DFT results

compound  space group  system  theory  result  experimental value
Hg$_2$Zn$_2$SSe$_3$  R3m  -  r²SCAN  calculated density 6.604 g cm⁻³; mean nearest-neighbour (NN) spacing 2.487 Å; unit-cell parameter a 4.116 Å; lattice parameter c 41.18 Å; average Zn-site bond length (4 nearest neighbors) 2.456 Å  -
ZrTi2Pd5  P4/mmm  -  r²SCAN  calculated density 9.276 g cm⁻³; mean nearest-neighbour (NN) spacing 2.699 Å  -
intermetallic Cu$_2$Ga$_2$Sn  P-3m1  -  GGA-PBEsol  calculated density 7.449 g cm⁻³; mean nearest-neighbour (NN) spacing 2.524 Å; unit-cell parameter a 4.122 Å; lattice parameter c 5.837 Å; average Cu-site bond length (11 nearest neighbors) 2.899 Å  -
intermetallic ZrPd$_7$Pt  Imm2  -  r²SCAN  calculated density 12.29 g cm⁻³; mean nearest-neighbour (NN) spacing 2.789 Å; unit-cell parameter a 3.955 Å; cell length b 8.384 Å; lattice parameter c 8.408 Å; average Zr-site bond length (12 nearest neighbors) 2.795 Å  -
barium gold lithium germanide (BaAuLiGe$_2$)  I-4m2  -  r²SCAN  calculated density 7.238 g cm⁻³; mean nearest-neighbour (NN) spacing 2.774 Å; unit-cell parameter a 4.571 Å; lattice parameter c 10.69 Å; average Li-site bond length (4 nearest neighbors) 2.688 Å  -
PbGa$_2$Ir$_4$Sr$_4$Ge  I4mm  -  r²SCAN  calculated density 8.748 g cm⁻³; mean nearest-neighbour (NN) spacing 2.761 Å; unit-cell parameter a 6.224 Å; lattice parameter c 15.08 Å; average Pb-site bond length (4 nearest neighbors) 2.751 Å  -
rutile-type palladium difluoride  -  Pnnm starting model  r²SCAN  calculated density 5.932 g cm⁻³; mean nearest-neighbour (NN) spacing 2.036 Å; unit-cell parameter a 4.759 Å; lattice parameter c 3.570 Å; minimum Pd–neighbor distance d$_{min}$ 2.036 Å  density = 5.8 g/cm³ (tetragonal), a = 4.94, c = 3.387 Å (rutile type)
RuScLi2O6  Fm-3m, No. 225  -  GGA-PBEsol  calculated density 3.623 g cm⁻³; mean nearest-neighbour (NN) spacing 2.051 Å; unit-cell parameter a 7.770 Å; average Li-site bond length (12 nearest neighbors) 2.749 Å  -
Pt$_4$VS$_3$Se$_7$  P3m1  -  r²SCAN+D3(BJ)  calculated density 8.104 g cm⁻³; mean nearest-neighbour (NN) spacing 2.468 Å; unit-cell parameter a 3.632 Å; lattice parameter c 26.55 Å; average V-site bond length (6 nearest neighbors) 2.534 Å  -
CaCoNiSi2  I-4  -  r²SCAN  calculated density 4.738 g cm⁻³; mean nearest-neighbour (NN) spacing 2.422 Å; unit-cell parameter a 5.538 Å; lattice parameter c 19.55 Å  -
Ge$_4$S$_3$Se  Pmm2  -  r²SCAN+rVV10  calculated density 4.673 g cm⁻³; mean nearest-neighbour (NN) spacing 2.387 Å; unit-cell parameter a 3.887 Å; cell length b 3.893 Å; lattice parameter c 10.94 Å; average Ge-site bond length (5 nearest neighbors) 2.679 Å  -
intermetallic TiNb$_6$  I4/mmm  -  r²SCAN  calculated density 8.048 g cm⁻³; mean nearest-neighbour (NN) spacing 2.840 Å; unit-cell parameter a 3.294 Å; lattice parameter c 23.02 Å; average Ti-site bond length (8 nearest neighbors) 2.862 Å  -
CeHI$_2$  P6$_3$/mmc  -  rev-vdW-DF2  calculated density 5.784 g cm⁻³; mean nearest-neighbour (NN) spacing 2.799 Å; unit-cell parameter a 4.123 Å; lattice parameter c 15.40 Å; average Ce-site bond length (3 nearest neighbors) 2.381 Å  -
CH2As4  P1  -  r²SCAN+D3(BJ)  calculated density 3.911 g cm⁻³; mean nearest-neighbour (NN) spacing 1.701 Å; unit-cell parameter a 3.699 Å; cell length b 6.095 Å; lattice parameter c 6.249 Å; mean first-shell distance ⟨R⟩ for the As site 2.222 Å  -
intermetallic Pt$_4$Au$_2$InGa  P4/mmm  -  r²SCAN  calculated density 17.38 g cm⁻³; mean nearest-neighbour (NN) spacing 2.753 Å; unit-cell parameter a 2.949 Å; average Au-site bond length (12 nearest neighbors) 2.913 Å  -
ZnMg$_5$Se$_5$Te  P3  -  r²SCAN  calculated density 3.675 g cm⁻³; mean nearest-neighbour (NN) spacing 2.545 Å; unit-cell parameter a 7.343 Å; lattice parameter c 6.863 Å; average Mg-site bond length (4 nearest neighbors) 2.614 Å  -
sodium terbium oxide (NaTbO$_2$)  R-3m  -  GGA-PBEsol  calculated density 6.402 g cm⁻³; mean nearest-neighbour (NN) spacing 2.351 Å; unit-cell parameter a 3.409 Å; lattice parameter c 16.54 Å; average O-site bond length (6 nearest neighbors) 2.409 Å  -
intermetallic HfPd$_4$Ga$_3$  R-3m  -  r²SCAN  calculated density 10.94 g cm⁻³; mean nearest-neighbour (NN) spacing 2.615 Å; unit-cell parameter a 4.438 Å; lattice parameter c 21.72 Å; mean first-shell distance ⟨R⟩ for the Ga site 2.846 Å  -
PtPd6Ag  P4/mmm  -  r²SCAN  calculated density 12.80 g cm⁻³; mean nearest-neighbour (NN) spacing 2.771 Å; unit-cell parameter a 3.930 Å; lattice parameter c 7.909 Å; average Ag-site bond length (12 nearest neighbors) 2.797 Å  -
GaCuSTe  R3m  -  r²SCAN+D3(BJ)  calculated density 5.766 g cm⁻³; mean nearest-neighbour (NN) spacing 2.411 Å; unit-cell parameter a 3.929 Å; lattice parameter c 18.93 Å; average Cu-site bond length (4 nearest neighbors) 2.338 Å  -
CoAg  P3m1  -  GGA-PBEsol  calculated density 10.14 g cm⁻³; mean nearest-neighbour (NN) spacing 2.522 Å; unit-cell parameter a 2.680 Å; lattice parameter c 8.786 Å; average Ag-site bond length (12 nearest neighbors) 2.756 Å  -
ReTiSe4  Cmmm  -  r²SCAN  calculated density 7.034 g cm⁻³; mean nearest-neighbour (NN) spacing 2.481 Å; unit-cell parameter a 8.553 Å; cell length b 8.741 Å; lattice parameter c 3.474 Å; average Re-site bond length (6 nearest neighbors) 2.490 Å  -
CsKTl2Se4  I4  -  HSE  calculated density 5.659 g cm⁻³; mean nearest-neighbour (NN) spacing 2.904 Å; unit-cell parameter a 8.523 Å; lattice parameter c 21.73 Å  -
intermetallic Nb$_4$Ga$_3$  I4/mmm  -  r²SCAN  calculated density 8.047 g cm⁻³; mean nearest-neighbour (NN) spacing 2.798 Å; unit-cell parameter a 3.457 Å; lattice parameter c 20.05 Å; average Ga-site bond length (10 nearest neighbors) 2.844 Å  -